Computed values

Formula & Symmetry & System & Functional & Remark & Result \\
\hline
YAlF6 & Fm-3m & Si on Al's site, in the growth that favours it most & r2SCAN with HSE06 band edges & - & formation energy with Fermi level in mid gap -1.01 eV \\
triclinic AgS2O7 & P-1 & - & r²SCAN & - & rms displacement at 298 K (O, a) 0.159 Å; rms displacement at 298 K (O, b) 0.155 Å; rms displacement at 298 K (O, c) 0.149 Å \\
tetragonal CeOsSi & P4/nmm & - & r²SCAN & - & field gradient Vzz (Os) 10.1 ×10²¹ V/m²; field gradient's asymmetry (Os) 0.00; quadrupole coupling size (Os) 210 MHz; highest NQR line (Os) 105 MHz; field gradient Vzz (Si) -0.18 ×10²¹ V/m² \\
rodolicoite (FePO4) & - & at a temperature of 300 K & r2SCAN+U & - & lattice thermal conductivity (a) 2.1 W/(m K); lattice thermal conductivity (b) 2.1 W/(m K); lattice thermal conductivity (c) 3.9 W/(m K) \\
tetragonal Ag2MnF6 & P4_2/mnm & - & r2SCAN + spin-orbit coupling & - & orbital moments (spins along c, Mn) -0.018 μB \\
orthorhombic Pt3Au2In8 & Cmmm & gold-197 Mössbauer spectra & r²SCAN & - & quadrupole splitting (Au) 0.74 mm/s; field gradient Vzz (Au) 6.96 ×10²¹ V/m²; field gradient's asymmetry (Au) 0.09 \\
triclinic AgMnF6 & P-1 & - & r2SCAN+U & - & rms displacement at 298 K (Ag, a) 0.115 Å; rms displacement at 298 K (Ag, b) 0.120 Å; rms displacement at 298 K (Ag, c) 0.107 Å; rms displacement at 298 K (Mn, a) 0.106 Å; rms displacement at 298 K (Mn, b) 0.115 Å; rms displacement at 298 K (Mn, c) 0.099 Å \\
EuIrGe2 & Cmcm & - & r²SCAN & - & field gradient's asymmetry (Eu) 0.23; field gradient Vzz (Ir) 6.06 ×10²¹ V/m²; field gradient's asymmetry (Ir) 0.79 \\
rhombohedral Ba6GaN & R-3 & - & r²SCAN & - & net magnetic moment 0.00 μB/atom \\
monoclinic Ag2Hg2I3 & C2/m & - & r2SCAN+rVV10 & - & field gradient Vzz (Hg) 15.8 ×10²¹ V/m²; field gradient's asymmetry (Hg) 0.09; quadrupole coupling size (Hg) 148 MHz; highest NQR line (Hg) 74.2 MHz \\
NiPt2Ag & R-3m & - & r2SCAN + spin-orbit coupling & - & orbital moments (spins along c, Ni) 0.045 μB; orbital moments (spins along c, Pt) 0.029 μB; orbital moments (spins along a, Ni) 0.008 μB; orbital moments (spins along a, Pt) 0.059 μB \\
trigonal Ti8Au2C3N3 & P-3m1 & gold-197 Mössbauer spectra & r²SCAN & - & quadrupole splitting (Au) -3.61 mm/s; field gradient Vzz (Au) -34.1 ×10²¹ V/m²; field gradient's asymmetry (Au) 0.00 \\
PdAu2Sn3 & R-3c & - & r²SCAN & - & field gradient Vzz (Au) -15.3 ×10²¹ V/m²; field gradient's asymmetry (Au) 0.00 \\
hexagonal V2Ir3Pt3 & P-6m2 & - & r²SCAN & - & spin wave stiffness 818 meV Å²; exchange stiffness 2.1 pJ/m \\
tetragonal Sc4AuIn3 & P4/mmm & gold-197 Mössbauer spectra & r²SCAN & - & quadrupole splitting (Au) 0.80 mm/s; field gradient Vzz (Au) 7.56 ×10²¹ V/m²; field gradient's asymmetry (Au) 0.00 \\
monoclinic V2MoO8 & C2/m & - & HSE06 + spin-orbit coupling & - & undoped Seebeck coefficient (best conducting, 600 K) -489 μV/K; undoped Seebeck coefficient (best conducting, 900 K) -313 μV/K; undoped Seebeck coefficient (second, 600 K) -663 μV/K; undoped Seebeck coefficient (second, 900 K) -442 μV/K; undoped Seebeck coefficient (third, 600 K) 1049 μV/K; undoped Seebeck coefficient (third, 900 K) 838 μV/K \\
Fe5Sb2 & Ibam & - & r2SCAN + spin-orbit coupling & - & orbital moments (spins along c, Sb) 0.007 μB; orbital moments (spins along a, Sb) 0.008 μB \\
orthorhombic Sc6Ru5Au & Immm & - & r²SCAN & - & field gradient Vzz (Au) 5.14 ×10²¹ V/m²; field gradient's asymmetry (Au) 0.25; quadrupole coupling size (Au) 68.0 MHz; highest NQR line (Au) 34.3 MHz \\
KO(111) (Cmce) on a SiO2(10-10) (P3_221) substrate & - & - & r2SCAN+rVV10 with HSE06 band edges & - & valence offset (film less substrate) 6.15 eV; conduction offset (film less substrate) 2.50 eV \\
MgZr2Au & P4mm & - & r²SCAN & - & field gradient Vzz (Au) -7.37 ×10²¹ V/m²; field gradient's asymmetry (Au) 0.00 \\
tetragonal Mg4MnTe4Se & I-4 & - & r2SCAN+rVV10 & - & rms displacement at 298 K (Se, c) 0.124 Å; rms displacement at 298 K (Se, perpendicular to c) 0.122 Å \\
t-LaNbO4 & - & niobium interstitial & r2SCAN with HSE06 band edges & further charges may be stable & emission width at 300 K (electron capture at charge +5) 0.58 eV \\
rhombohedral Y6WO12 & R-3 & chromium at the tungsten position, optimal growth conditions for forming the defect & r2SCAN with HSE06 band edges & further charges may be stable & formation energy with Fermi level in mid gap 1.25 eV \\
tetragonal MoMn2Pt9 & P4/mmm & - & r2SCAN + spin-orbit coupling & - & orbital moments (spins along c, Mo) 0.055 μB; orbital moments (spins along c, Mn) 0.026 μB; orbital moments (spins along [110], Mo) 0.048 μB; orbital moments (spins along [110], Mn) 0.028 μB \\